When Li3As (space group P63/mmc) is calculated with GGA-PBEsol (remark: without LO-TO splitting), the maximum zone-center phonon frequency (no LO-TO splitting) is 464 cm⁻¹.
When α-Ga4GeO8 (space group C2/m) is calculated with GGA-PBEsol, the harmonic mean of the directional hole effective masses is 3.068 m₀.
We ran GGA-PBE on HfZrTiN3 (space group P3m1) (+1% uniaxial strain along [0001], other dimensions held) and found that its mean nearest-neighbour distance is 2.219 Å, its shortest N–neighbor distance in the first coordination shell is 2.168 Å and its maximum distance from N to its first-shell neighbors is 2.318 Å.
We ran revTPSS on Cu₂GaAlO₄ (space group P3̄m1, No. 164) (uniaxial ε_[112̄0] = +1%, ε⊥ = 0) and found that its electron effective mass is 0.53 m₀.